We ran PBE on ordered Ge0.625Si0.375 (Cm) and found that its cell parameter a is 14.82 Å, its lattice parameter b is 3.978 Å and its c lattice constant is 6.895 Å.
When the zinc-blende aluminium phosphide(110) surface (F-43m) (9.7-Å-thick slab) is calculated with PBEsol+D3, the ionisation energy is 5.60 eV.
We ran PBEsol on TiNiSi2 (Pmn21) and found that its electronic DOS in a window of about ±0.4 eV centered on the Fermi energy is 0.409 states/eV per atom.
When Bi substituting for Cd (site 1 of 3) in BeCd3Zn2S6 (P3m1) (1 in 9) is calculated with r2SCAN, the cell parameter a is 3.886 Å, the c lattice constant is 20.01 Å, the average distance from the dopant site to its 4 nearest neighbors is 2.743 Å and the lattice volume change on a per-atom basis is 1.308 %.
We ran PBEsol on a slab cut parallel to the (111) plane of niobium stannide (around 7 angstroms thick, outermost tin swapped out for gold) and found that its average nearest-neighbor distance ⟨d_NN⟩ is 2.851 Å, its vertical height h between the lowest and highest atoms is 4.753 Å and its separation between a replacement atom and the closest atom in the rest of the thin film is 2.923 Å.
Experiment gives Fe (γ (fcc), Fm-3m) an ordered moment of 0.7 μB (for Fe, approximate, metastable γ-Fe at low temperature). When iron (I4/mmm) is calculated with PBE, the electronic DOS in a window of about ±0.4 eV centered on the Fermi energy is 1.269 states/eV per atom and the max. atomic spin moment m_s is 1.580 μB.
When Ti4CoIr3Sb4 (P-43m) is calculated with PBEsol, the E_f is -0.78 eV/atom.
We ran LDA on a sheet of rhombohedral graphite (C) (R-3m) (3 layers) (remark: doubtful: the reference from which the result counts may be unsound) and found that its cleavage energy is 0.13 J m-2.
When Hg substituting for Al (next to 8 Al and 4 Cu) in Al2Cu (Cmcm) (1 in 24) is calculated with PBE, the electronic DOS in a window of about ±0.4 eV centered on the Fermi energy is 0.324 states/eV per atom.
When a 2D sheet of VCoCr2Cl12 is calculated with PBEsol, the electron affinity χ is 5.70 eV.
We ran PBEsol on ordered Ta0.5Nb0.5C (C2/m) and found that its E_f is -0.67 eV/atom.
When Ti3MoN2 (Imm2) is calculated with PBEsol, the volume is 12.2 A^3/atom.